First-principles data

formula  space group  case  method  remark  result  observed
trigonal S1 Se3 Sn1 Zr1  P3m1, #156  -  r2SCAN meta-GGA  -  calculated band gap 0.67 eV  -
IrPtPd2Si4  Pm  -  DFT (PBE)  -  energy of formation -0.64 eV/atom  -
orthorhombic ordered Hf0.25Ti0.75Si  Pmmm, #47  -  DFT (PBEsol)  -  volume 14.9 Å³/atom  -
Ge3Si3N8  Cc  +1% biaxial strain in the (001) plane  GLLB-SC  -  mean electron mass 0.37 m_e  -
Bi2 Ge1 Te4  -  isolated sheet  DFT (PBE)  -  electron affinity 4.27 eV  -
NaMnVO4  Pnma  -  r2SCAN meta-GGA  -  largest spin moment on one atom 4.490 μB  -
orthorhombic Mo2 Nb1 W3  Amm2, #38  uniaxial strain ε = +2.25% along [010]  rSCAN  doubtful: the k-mesh, or the interpolation on it, may be too coarse  density of states within about 0.2 eV of the Fermi level 0.419 states/eV per atom  -
Fe2Ni  Fd-3m  -  MEAM (force field)  -  energy relative to the I4/mmm structure 313.7 meV/atom  -
rhombohedral C2 Hf1 N3 Nb4  R3m, #160  under 16 GPa pressure  DFT (PBEsol)  -  volume 10.4 Å³/atom  -
orthorhombic ordered TiTaSi1.5Ge0.5  Pmm2, #25  (001)-plane biaxial strain: +3.6%, cell clamped out of plane  DFT (PBEsol)  -  mean distance to the nearest neighbour 2.649 Å; shortest distance from Si to its first shell of neighbours 2.617 Å; longest distance from Si to its first shell of neighbours 3.225 Å  -
orthorhombic ordered Sr1.5Ca1.5AuHg  Amm2, #38  -  PET-OMAD-S (machine-learned potential)  -  lowest optical phonon at the zone centre (negative if imaginary) 41.58 cm⁻¹  -
GeSi2N4  Imma  -0.8% biaxial strain in the (001) plane  SevenNet-0 (machine-learned potential)  -  energy relative to the unstrained cell 1.548 meV/atom; mean in-plane stress, positive in tension -3.466 GPa  -
monoclinic C4 Nb5 Ti1 W2  Pm, #6  -  AM05  -  density of states within about 0.4 eV of the Fermi level 0.428 states/eV per atom  -
cubic Ga16 Ni7 V6  Fm-3m, #225  -  DFT (PBE)  -  net moment 0.26 μB/atom  -
orthorhombic Ag5 Hf1 Sn2  Pmm2, #25  +1% (100) biaxial strain  DFT (PBEsol)  -  volume 18.9 Å³/atom  -
monoclinic ordered MoS1.25Se0.25Te0.5  Cm, #8  +0.75% (100) biaxial strain  rev-vdW-DF2  -  volume 20.5 Å³/atom  -
cubic Al5 Au1 S8  F-43m, #216  -  DFT (PBE)  doubtful  static permittivity 12.5  -
Ti  Fm-3m  -  DFT (PBE)  -  elastic constant C44 57.17 GPa; Poisson's ratio (Hill average) 0.357; longitudinal speed of sound in a polycrystal 5.856 km/s; transverse speed of sound in a polycrystal 2.759 km/s; elastic Debye temperature 356.7 K  Ti (P63/mmc): longitudinal speed of sound 6000 m/s (293 K), transverse speed of sound 3182 m/s (293 K); Ti (α hcp, P63/mmc): Poisson's ratio 0.32; Ti (α, P63/mmc): Debye temperature 420 K (calorimetric)
orthorhombic Ba1 O3 Ti1  Amm2, #38  -2.4% (001) biaxial strain  AM05  -  calculated band gap 2.20 eV  unstrained Ba1 O3 Ti1 (tetragonal, P4mm): band gap 3.3 eV
hexagonal Al1 Ru1  P-6m2, #187  -  DFT (PBE)  -  lowest optical phonon at the zone centre (negative if imaginary) 228.8 cm⁻¹  -
trigonal ordered Ti1.5Zr0.5NbN3  P3m1, #156  -  PET-OMAD-S (machine-learned potential)  -  volume 10.1 Å³/atom  -
NbMnCoAl  F-43m  -1.5% biaxial strain in the (001) plane, other dimensions held  MACE-MPA-0 (machine-learned potential)  -  lowest optical phonon at the zone centre (negative if imaginary) 226.4 cm⁻¹  -
monoclinic Nb2 S8 Ti1 V1  Cm, #8  +1% (001) biaxial strain  HSE06 hybrid DFT  -  net moment 0.17 μB/atom  -
2H-SiC  -  wurtzite starting geometry  GLLB-SC  -  calculated smallest direct gap 5.508 eV  SiC (cubic, F-43m): smallest direct gap 6.0 eV (300 K)